1. orthorhombic Al4 C1 O4 in Cmc21: r²SCAN O a-axis RMS displacement at 298 K 0.070 angstrom, root-mean-square displacement of oxygen atoms along b at 298 K 0.080 angstrom, u_rms,∥c(O, 298 K) 0.077 angstrom
2. perovskite CaZrS3 in Pnma: r²SCAN S a-axis RMS displacement at 298 K 0.094 angstrom, root-mean-square displacement of sulfur atoms along b at 298 K 0.102 angstrom, u_rms,∥c(S, 298 K) 0.100 angstrom